Computed values

HSE06 on r2SCAN+rVV10 geometries predicts that a freestanding (101)-oriented nonpolar Pbcn Hf0.5Zr0.5O2 thin film with a thickness of 8 cation layers (4.9 x 5.7 x 5.2 Å reference cell for hkl, interleaved Hf and Zr planes, uncovered surfaces) (remark: not checked against measurements; it may have no barrier to the lower form; only metastable; the k-mesh can miss a band edge) has an E_vac − E_VBM at the surface with the higher E_vac of 7.51 eV, an E_vac − E_VBM at the surface with the lower E_vac of 6.52 eV, an E_vac − E_CBM at the surface with the higher vacuum level of 2.91 eV, an electron affinity (E_vac − EC), lower-E_vac surface of 1.92 eV and a calculated electronic band gap (counting any surface states) of 4.6 eV.
r2SCAN+rVV10//rev-vdW-DF2 predicts that *CH3NCH2 → *CH3NCH + *H on the Hf/N-terminated HfN(100) facet (remark: not checked against measurements; the program warned about an electronic state) has a ΔE_rxn (species adsorbed separately) of 0.14 eV.
PBE0-D3(BJ)//ωB97X-D3(BJ) predicts that gaseous InCl3(thf) (name: trichloro(tetrahydrofuran)indium) (remark: not checked against measurements) has a VIE of 10.41 eV, an adiabatic ionization potential of 9.74 eV, an EA (vertical) of 0.25 eV, an EA_ad (anion is a loosely bound fragment complex) of 1.62 eV and a vertical photodetachment energy of the anion (loosely associated fragments) of 3.64 eV.
r2SCAN predicts that the 14 O atoms (those within 4 Å of the defect) at an O vacancy holding one H (charge -1; as H on metal; the missing O was bonded to 4 Ga; nearest metals Ga at 1.7 Å, Ga at 2.0 Å, Ga at 2.2 Å, Ga at 2.2 Å and Ga at 3.3 Å) in In-Ga-O in the amorphous phase (In:Ga at. ratio 1:2) (remark: not checked against measurements; a learned potential made the glass; it may ionize in a larger cell; metals trap two of the electrons, and in HSE06 such forms are almost never as stable as charge +1; without the cell's charged background, about 0.2 eV higher per unit of positive charge) has a mean O 1s binding energy shift in the initial-state approximation, relative to the same atoms without the defect of 0.18 eV.
transition-state theory on ωB97M-V//r2SCAN+rVV10 gives the reaction O-H* + Ru(EtCp)2 → O-Ru(EtCp)* + EtCpH (Ru(EtCp)2 = bis(ethylcyclopentadienyl)ruthenium) at a full inhibitor layer of butanethiol (bound by BuSH + OH* → C4H9S* + H2O; 3.3 per nm²), less one molecule per cell, on amorphous HfO2 with 6.7 OH per nm² (1.19 nm² cell, gas at 10 Pa) (remark: not checked against measurements; a lower path may exist; one patch of a glass that a learned potential made; the product can fall back, so it assumes a further step that takes 1 s; with estimated vibrations) a log10 of the net rate per site in s⁻¹ at 150 °C, ignoring competing reactions of -19.9, a log10 of the net rate per site in s⁻¹ at 250 °C, ignoring competing reactions of -15.7 and a log10 of the net rate per site in s⁻¹ at 350 °C, ignoring competing reactions of -13.3.
LC-ωPBE predicts that an N dangling bond (backed by two Ga and one Al) near the interface of Si3N4 on the polar faces of Al0.25Ga0.75N (0.9 Å into the Al0.25Ga0.75N from interface 2, the N face, (000-1), of Al0.25Ga0.75N against Si3N4, total charge 0, reaction: N• + H2 → N-H + H) (remark: one path at one site in one model; the released atom ends up bonded, not free; an end point may not be fully relaxed; more than one step, with one saddle converged; the path dips below its end; not checked against measurements) has a back-reaction barrier, Eb,rev of 0.93 eV.
PBEsol predicts that wurtzite GaN with 16.7% Ca and 16.7% Hf on the cation sublattice ((0001) film, equibiaxial strain 0%, one SQS realization (Ga32Ca8Hf8N48), single polarization domain) (remark: the same calculation in r2SCAN+rVV10 missed its lab check) has an effective thin-film piezoelectric coefficient d33,f (substrate-clamped, along the surface normal) of 6.61 pm/V.
PW6B95-D3(BJ)//ωB97X-D3(BJ) predicts that the homogeneous gas-phase silylation step InCl3 + SiHCl3 → In(SiCl3)Cl2 + HCl (remark: not checked against measurements) has a 298 K reaction enthalpy of 64.6 kJ/mol.
HSE06 on r2SCAN geometries (VASP) gives Te substituting for P at an intrinsic stacking fault (ISF) on (111) in gallium phosphide (F-43m) (net charge +1 e) (remark: not checked against measurements; uncertain by about 0.005 eV from the potential step across the fault) a dopant segregation energy at the site closest to the fault plane, taken from the side of the polar fault with the lower dopant energy, negative values meaning segregation is favored of -0.039 eV.
rev-vdW-DF2 gives the reaction Al(CH3CH(CH2)CH3)2* + RhCl3* → Al(CH3CH(CH2)CH3)2Cl* + RhCl2* on Al/Rh-terminated RhAl(110) (remark: this method puts whole depositions too far uphill; an adsorbate has partly split) a ΔE_rxn (species adsorbed separately) of -0.89 eV.
r2SCAN+rVV10 gives Sc-doped layered hexagonal AlN (50% of cation sites, layers held flat) (Al24Sc24N48 SQS supercell, one configuration, coherent with wurtzite (0001) at -2% biaxial strain) (remark: the same calculation in HSE06 missed its lab check) a calculated electronic band gap (counting any defect levels) of 1.3 eV.
DLPNO-CCSD(T)/CBS//B3LYP-D4 plus ωB97M-V/SMD solvation predicts that the wet-chemical step in which aqueous HF2⁻ breaks the Si-Cl bond on post-halogen-etch silicon (modeled as the cluster Si(SiH3)3-Cl) (3 extra explicit H2O, [etchant] = 1 M, associative alternative to the lowest pathway found) (remark: this method missed its lab check; rough, as a constrained structure stands in for a saddle) has a ΔG‡(25 °C, largest rise from reactants or any earlier minimum) of 61.3 kJ/mol.